First-principles data

1. Si₉C (11-20) (R3m, #160), film 5.5 angstroms in thickness: DFT-PBEsol mean nearest-neighbour (NN) spacing 2.207 Å, film thickness measured between the outermost atomic centers 4.581 Å, minimum nearest-neighbour distance 1.608 Å
2. Hf₃Zr₂N₅ (C2/m, #12), neutral nitrogen vacancy (next to 5 Hf and 1 Zr), 30-atom supercell, elemental reference states: PET-OMAD-S (machine-learned potential) E_f 3.45 eV
3. WCr₂Si₆ (C222, #21): DFT-PBE theoretical min. direct gap 0.442 eV
4. ScZr₂TaO₈ (I-4, #82): DFT-PBEsol (remark: doubtful) effective mass of electrons 1.11 m_e
5. TaNbCN (Pmm2, #25): DFT-PBE DOS within ~0.4 eV of E_F 0.529 states/eV per atom, G_VRH 184.1 GPa, Young's modulus (Voigt–Reuss–Hill average) 458.9 GPa, Hill-averaged Poisson ratio 0.246
6. SrAu₂ (11-20) (P6/mmm, #191), film 9.6 angstroms in thickness: WC DOS within ~0.2 eV of E_F 0.299 states/eV per atom
7. Zr₂HfSiO₈ (Cmmm, #65): HSE06@PBE theoretical largest energy gap near the Fermi level 4.362 eV, theoretical energy gap between occupied and unoccupied states 4.362 eV
8. monoclinic HfO2 (P21/c), neutral H interstitial, 24-atom cell, Hf-rich: DFT-PBE (remark: doubtful: it includes the strain energy of another functional's geometry) E_f 2.49 eV